Computed values

Within DFT-r2SCAN, Au₂S₃(010) surface (Fdd2, #43) (d_slab = 10.6 Å) (remark: doubtful: it includes the strain energy of another functional's geometry) is found to have a surface energy of 0.5 J/m2.
WNb(100) surface (Cmmm, #65) (d_slab = 9.6 Å) was studied in DFT-PBE (remark: doubtful: it includes the strain energy of another functional's geometry), where its surface energy equals 3.3 J/m2.